Calculated properties

| Compound | Symmetry | Case | Theory | Remark | Result |
|---|---|---|---|---|---|
| alpha-gallium(III) oxide | - | sulfur-on-oxygen substitution (S_O), neutral, 1e20 defects/cm³ | HSE06 (partly with r2SCAN force constants) + T-matrix and Boltzmann transport | the same calculation in r2SCAN missed its lab check | κL (⊥ c, 300 K) 12.7 W m⁻¹ K⁻¹; c-axis lattice thermal conductivity κL at 300 K 14.1 W m⁻¹ K⁻¹ |
| amorphous Ga-Zn-O with Ga:Zn = 1:1 | - | Ga atom (with a share of the trapped electrons; neighbours O at 1.85, 1.87 and 1.89 Å; nearest metal Ga at 2.46 Å; 1.64 Å from the defect) at an O vacancy with one H 2.2 Å away (charge -1; as H on metal; the missing O was bonded to 2 Ga and 2 Zn; the metals nearest to the vacant site are Ga at 1.4 Å, Ga at 1.6 Å, Zn at 2.1 Å, Zn at 2.6 Å and Zn at 2.7 Å) | HSE06 on r2SCAN geometries | such values missed their lab check; a learned potential made the glass; metals trap two of the electrons; the sign means little, as η is near 1 | ⁷¹Ga quadrupole coupling constant (C_Q) 20.7 MHz; asymmetry ηQ of the quadrupole coupling tensor 0.91 |
| cubic tantalum mononitride | Fm-3m, no. 225 | freestanding (110) thin film (t = 0.47 nm), 3 atomic layers, 300 K, current along [1-10] | r²SCAN | not checked against measurements; magnetic here, unlike the bulk, perhaps spuriously; functionals differ widely on its moments; another spin state competes | ballistic conductance divided by width (Gb/W) 7.08 G₀/nm; conductance per unit cross-section in the ballistic limit 1.17 ×10¹⁵ S/m²; Sharvin conductance per unit area relative to the bulk value 0.713; conductivity ratio σ/σ_bulk assuming equal, constant relaxation times 0.504; ratio of majority-spin to total ballistic conductance 43 % |
| clean NiO(100) surface | - | etch step *Ni + *OH + HF(g) → *Ni-F + H2O(g) (HF turning OH into H2O; once the site has reacted with 1 HF), 1.38 nm² cell | HSE06-D3(BJ)//r2SCAN+rVV10 | not checked against measurements; no Hubbard U | initial-state adsorption energy E_ads (negative values indicate binding) -1.11 eV; net reaction energy including product desorption, relative to the separated reactants 0.46 eV |
| amorphous In-Ga oxide (In:Ga = 1:2) | - | O atom (of a hydroxyl; neighbours Ga at 1.95 Å (which has 5 O), In at 2.21 Å (5 O); H at 0.985 Å; 0.98 Å from the defect) at interstitial H (charge -1; as a hydroxyl; nearest metals Ga at 2.4 Å, Ga at 2.6 Å, In at 2.6 Å, Ga at 2.7 Å and In at 3.0 Å) | HSE06 ΔSCF on r2SCAN geometries | a learned potential made the glass; metals trap two of the electrons, and in HSE06 such forms are almost never as stable as charge +1; without the cell's charged background, about 0.2 eV higher per unit of positive charge | oxygen 1s core-level binding energy minus its mean value in the film without defects 0.65 eV |
| added Sr atom in a-SiBCN (8% H) | - | charge 0, mean over cells' lowest sites | r²SCAN | not checked against measurements; the glass is a bond-switching model; the guest binds to a flaw of the glass in some cells; the glass settled further in some cells | incorporation energy with respect to bulk Sr -3.03 eV; solution energy relative to a free Sr atom -4.86 eV |
| ZnEt2 adsorbed on bare diamond(100), with symmetric dimers (2×1) | - | coverage 0.99 per nm², reacted: split into ZnC2H5 (on C) and C2H5 (on C), 1 Zn-C bond opened | rev-vdW-DF2//r2SCAN+rVV10 | the same calculation in r2SCAN+rVV10 missed its lab check; other products may be lower | reactive adsorption energy relative to the gas-phase molecule (negative = exothermic) -3.96 eV |
| Er-doped antipolar orthorhombic Pbca ZrO₂ with 6.25% Er on the cation sites and 1.56% charge-compensating O vacancies on the O sites | - | clamped to the polar phase's (001) plane at -2% biaxial strain, in its own lowest orientation, one quasi-random Zr30Er2O63 cell | r2SCAN+rVV10 | not checked against measurements | relative energy with respect to the ferroelectric Pca2_1 film -39.9 meV per formula unit |
| cubic trinickel silicide | Pm-3m, no. 221 | L12 structure, in tension along [100], other stresses relaxed | r²SCAN | run without spin, though a magnetic state lies lower at the highest stress | strain perpendicular to both the pulling direction and [010] at 1% axial extension -0.3 %; strain perpendicular to both the pulling direction and [010] at 2.5% axial extension -0.8 % |
| amorphous Ga-Zn oxide (Ga:Zn = 1:2) | - | Ga atom (bonded to 4 O; 2.53 Å from the defect) at interstitial H (charge -1; as a hydroxyl; nearest metals Ga at 2.4 Å, Ga at 2.5 Å, Zn at 2.8 Å, Ga at 2.8 Å and Zn at 3.3 Å) | LAK on r2SCAN geometries | such values missed their lab check; a learned potential made the glass; it may ionize in a larger cell; metals trap two of the electrons, and in HSE06 such forms are almost never as stable as charge +1; includes a lasting rearrangement of the glass | ⁷¹Ga quadrupole coupling constant (C_Q) -19.0 MHz |
| amorphous In-Zn-O with In:Zn = 1:3 | - | O atom (of a hydroxyl; neighbours Zn at 1.94 Å (which has 4 O), Zn at 2.14 Å (5 O), In at 2.45 Å (4 O); H at 0.977 Å; 0.98 Å from the defect) at interstitial H (charge -1; as a hydroxyl; nearest metals Zn at 2.4 Å, Zn at 2.9 Å, In at 2.9 Å, Zn at 2.9 Å and In at 3.0 Å) | r²SCAN | not checked against measurements; a learned potential made the glass; it may ionize in a larger cell; metals trap two of the electrons, and in HSE06 such forms are almost never as stable as charge +1; includes a lasting rearrangement of the glass; without the cell's charged background, about 0.2 eV higher per unit of positive charge; with the core hole its sign may differ | initial-state chemical shift of the O 1s binding energy from its mean in the defect-free film 0.60 eV; change in the atom's initial-state O 1s binding energy on introducing the defect 0.94 eV |
| protonolysis reaction Al(C₂H₅)₃(g) + HBr(g) → Al(C₂H₅)₂Br(g) + C₂H₆(g) | - | - | r2SCAN-D4//ωB97X-D3(BJ) | - | ΔH_rxn at 298 K -187.2 kJ/mol |
| SiO₂ (amorphous, surface OH: 4.1 nm⁻²) | - | band of the bend of OH bonded to Si (mixed with the motion of the slab's own bonds; the lower in wavenumber of 2 such; one mode per cell) at the reacting site before the step O-H* + Si(nPr)Cl3 → O-Si(nPr)Cl2* + HCl, 1.5 nm² cell | r2SCAN+rVV10 | such values missed their lab check in r2SCAN+rVV10; one small patch, and a learned potential made the glass; less sure, as it couples to atoms that were held | ν̃_harm 830 1/cm |
| a single Ru adatom at an A step (with a square microfacet), with Si in every third site of its edge, of Ru(0001) | - | - | transition-state theory on PBEsol | the same calculation in r2SCAN+rVV10 missed its lab check on barriers; functionals disagree on its spin; the added element's arrangement is assumed; the prefactor is assumed, and may be tenfold off | step-edge exchange rate per path for adatom descent at 25 °C 2.2e+06 s⁻¹; step-edge exchange rate per path for adatom descent at 100 °C 3.9e+07 s⁻¹; step-edge exchange rate per path for adatom descent at 250 °C 1e+09 s⁻¹; step-edge exchange rate per path for adatom descent at 400 °C 6.1e+09 s⁻¹ |
| the aqueous cleavage of the Si-N bond of Si(OH)2F-NHSiH3 (a cluster model of silicon nitride) by HF with HCl | - | 3 further explicit waters, etchant at 1 mol/L, its parts already together, associative path | ωB97M-V/SMD//B3LYP-D4 | this method missed its lab check | Eel(reactant complex) − Eel(separated reactants) -51.7 kJ/mol; electronic energy change from the separated reactants to the first transition state (forming the Si-F bond) -44.3 kJ/mol; E_elec rel. to isolated reactants (INT, adduct) -112.9 kJ/mol; electronic energy change from the isolated reactants to transition state 2 (Si-N bond dissociation) -84.5 kJ/mol; product complex (PC) electronic energy relative to infinitely separated reactants -143.1 kJ/mol |
| zinc-blende GaAs | F-43m | As on Ga's site next to interstitial H, charge 0, spin 1/2, about C3v symmetry, nucleus: Ga with 4 As at 2.44 to 2.45 Å, 2.45 Å from the atom with the most spin, mean of 6 alike | HSE | this charge is never the stable one | atomic spin population (Voronoi partitioning) 0.006 electrons; s-orbital spin population in the atom's PAW sphere -0.001 electrons; integrated p spin density inside the atomic PAW sphere -0.002 electrons; d-orbital spin population in the atom's PAW sphere 0.004 electrons |